According to r2SCAN+rVV10, amorphous Sn31In30Ga22W17 oxide (remark: a learned potential made the glass) has a specific mass of 6.42 g/cm³.

At the r2SCAN+rVV10 level, amorphous La54Y24Al22 oxynitride with 39% N (remark: a learned potential made the glass; this method failed its lab check; its conductivities tend to be low) shows a thermal conductivity at 300 K from Allen-Feldman theory of 0.722 W m-1 K-1 and a Dth at 300 K of 0.354 mm²/s.